According to GGA-PBE, rhombohedral Hf₄TiCN₄ [R3m, rhombohedral] (+0.75% [11-20] uniaxial strain) has a lattice constant a of 3.194 Å, a lattice constant c of 38.84 Å, a density of 11.99 g/cm³, a mean distance to the nearest neighbour of 2.233 Å, a shortest distance from C to its first shell of neighbours of 2.186 Å and a longest distance from C to its first shell of neighbours of 2.252 Å.
At the GGA-PBEsol level, hexagonal Ti₃Ir₃GeSi₂ [P-62m, hexagonal] (at 12 gigapascals) shows a lattice constant a of 6.183 Å, a lattice constant c of 3.781 Å, a density of 11.26 g/cm³, a mean distance to the nearest neighbour of 2.451 Å and a mean distance from the Ir site to its 12 nearest neighbours of 2.705 Å.
According to GGA-PBE, trigonal InGaN₂ [P3m1, trigonal] (+2.4% [1-100] uniaxial strain) has a lattice constant a of 3.453 Å, a lattice constant c of 11.07 Å, a density of 6.273 g/cm³, a mean distance to the nearest neighbour of 2.037 Å, a shortest distance from Ga to its first shell of neighbours of 1.950 Å and a longest distance from Ga to its first shell of neighbours of 2.084 Å.
According to PBE+D3(BJ), monoclinic W₂SSe₃ [P2/m, monoclinic] (ε_biax = +1% in the (001) plane) has a lattice constant a of 5.677 Å, a lattice constant b of 3.281 Å, a lattice constant c of 12.61 Å, a density of 9.001 g/cm³, a mean distance to the nearest neighbour of 2.476 Å and a shortest distance from S to its first shell of neighbours of 2.411 Å.